At the r2SCAN+rVV10 level, the etch step (*O)2SiCl2 + HCl(g) → (*O)SiCl3 + *OH (HCl breaking the Si-O back bond) on α-quartz SiO2(0001) with 9.7 geminal silanols per nm² (1.44 nm² cell) shows a ZPE correction to the activation energy from the adsorbed state of 0.07 eV, a ZPE correction to the transition-state energy relative to the separated reactants of 0.12 eV, a ZPE correction to E$_{ads}$ (before reaction) of 0.05 eV and a ΔE$_{ZPE}$ for forming the product from the separated reactants of 0.12 eV.